CsNaPt (Pnma) by a learned potential, on a structure that the potential relaxed and DFT didn't => mean atomic volume of the structure optimised with a machine-learned potential and not with DFT 29.93 Å³ per atom, E_f (MLIP energy and geometry, not DFT-relaxed) 0.050 eV atom⁻¹, machine-learned force field energy above the hull of competing phases (MLFF-optimised geometry, not optimised by DFT) 175 meV/atom
titanium tin carbide (Ti3SnC) (Pm-3m, No. 221) by DFT (r2SCAN) => net magnetization 0.0 μB/atom
titanium lead carbide (Ti2Pb2C) (P6_3/mmc, No. 194) by DFT (PBE) => crystallographic density D_x 8.86 g/cm³, energy relative to the most stable decomposition products 110 meV/atom, cohesion energy 5.22 eV atom⁻¹, N(E_F) 0.96 per eV per atom
BiYTeSe2 (R3m, No. 160) by r2SCAN+rVV10 => net magnetization 0.0 μB/atom
europium zirconium nitride (EuZrN2) (R-3m, No. 166) by DFT (r2SCAN) => formation energy -1.7 eV atom⁻¹
cesium cobalt oxide (Cs2CoO3) (Cmcm, No. 63) by r2SCAN+U => net magnetization 0.0 μB/atom
nickel titanium nitride (NiTi2N2) (I4/mmm, No. 139) by DFT (r2SCAN) => formation energy -1.5 eV atom⁻¹
perovskite VMnO3 by a study of an altermagnet's splitting in HSE06 (with r2SCAN+U's k-mesh correction) => mean altermagnetic spin-splitting energy calculated with the HSE06 hybrid functional 0.012 eV